First-principles data

| compound | case | theory | remark | result |
|---|---|---|---|---|
| interstitial N at the Σ5 (210)[001] symmetric tilt grain boundary in fcc Cu | one N atom per 0.14 nm² of boundary, pulled along its normal at 0 K with the lateral lattice held, 30-site bicrystal 3.6 Å across at its narrowest with boundaries 12 Å apart, strain counted from the clean bicrystal's length, tension positive | DFT-PBEsol | a rearranged structure's, as it has already given way in part | σnn(ε = 15%) 11.3 GPa; σnn(ε = 18%) 14.0 GPa; σnn(ε = 21%) 16.0 GPa; σnn(ε = 24%) 17.3 GPa; σnn(ε = 27%) 15.6 GPa; σnn(ε = 30%) 16.8 GPa |
| the Σ5 (210)[001] symmetric tilt grain boundary in fcc Ir | pulled along its normal at 0 K with the lateral lattice held, 30-site bicrystal 3.9 Å across at its narrowest with boundaries 13 Å apart, 450 eV cutoff, strain counted from the clean bicrystal's length, tension positive | RPBE | a rearranged structure's, as it has already given way in part | σnn(ε = 12%) 17.5 GPa; σnn(ε = 15%) 23.7 GPa; σnn(ε = 18%) 27.5 GPa |
| interstitially segregated O at the Σ3 (111)[1-10] STGB in bcc Mo | 1 O atom per 0.17 nm² of GB, loaded normal to the GB at 0 K, lateral dimensions fixed, 30-site bicrystal, minimum width 4.5 Å, GB spacing 14 Å, strain relative to the clean bicrystal length, tension positive | RPBE | not fully relaxed | σnn(ε = 15%) 10.7 GPa; σnn(ε = 18%) 11.4 GPa |
| (10-15) symmetric tilt grain boundary about [1-210] in h.c.p. Ru | extension normal to the interface at 0 K, in-plane cell vectors frozen, 60-site bicrystal, minimum width 2.7 Å, interfaces 12 Å apart, 450 eV kinetic energy cutoff, strain relative to the solute-free bicrystal length, tensile stress positive | RPBE | not fully relaxed | σnn(ε = 9.75%) 16.4 GPa; σnn(ε = 10.5%) 16.1 GPa; σnn(ε = 12%) 16.5 GPa; σnn(ε = 15%) 13.2 GPa; σnn(ε = 18%) 15.8 GPa |
| Cd substituting for Ti at the (11-21)[1-100] symmetric tilt grain boundary in hcp Ti | one Cd atom per 0.25 nm² of boundary, pulled along its normal at 0 K with the lateral lattice held, 36-site bicrystal 5.1 Å across at its narrowest with boundaries 13 Å apart, strain counted from the clean bicrystal's length, tension positive | DFT-PBEsol | a lower structure of the boundary may exist; the cell's two boundaries interact; the boundary hardly binds this guest, so it's unlikely to reach this coverage; not fully relaxed | σnn(ε = 23.25%) 11.1 GPa; σnn(ε = 24%) 10.9 GPa |